- clean Mo(110) against amorphous HfO2 bearing 6.7 F/nm², initial uptake of MoCl5 with no inhibitor, P_prec = 10 Pa: transition-state theory on optB88-vdW//r²SCAN+rVV10 (no better than guessing on published processes) (remark: r2SCAN+rVV10 missed its lab check on sticking probabilities; first steps on ideal surfaces, not a film's selectivity; one patch of a glass that a learned potential made; the limits are for a further step that takes 1 s or no time; the slab has a lower form; this approach missed its lab check on selectivity; uptake on Mo(110) may be too high; uptake on fluorinated HfO2 may be too low) lower limit of the decimal logarithm of the uptake rate on Mo(110) relative to that on fluorine-treated HfO2 at 400 °C 0.0, lower limit of the decimal logarithm of the uptake rate on Mo(110) relative to that on fluorine-treated HfO2 at 550 °C 0.0, upper limit of the uptake-rate contrast in decades, Mo(110) over fluorinated HfO2, at 400 °C 3.3, upper limit of the uptake-rate contrast in decades, Mo(110) over fluorinated HfO2, at 550 °C 5.8